First-principles data

Within r2SCAN, Ga3AlO3 (P63/mmc) is found to have a crystallographic density D_x of 5.68 g cm⁻³, a formation energy ΔE_cp relative to the most competing phases of 223 meV atom⁻¹, an atomisation energy per atom of 4.66 eV atom⁻¹ and a D(E_F) of 0.11 per eV per atom.
Within r2SCAN, manganese bismuth antimonide (Mn₂BiSb) (P-6m2, #187) is found to have a crystallographic density D_x of 7.95 g cm⁻³, a formation energy ΔE_cp relative to the most competing phases of 3 meV atom⁻¹, an atomisation energy per atom of 2.96 eV atom⁻¹ and a D(E_F) of 0.39 per eV per atom.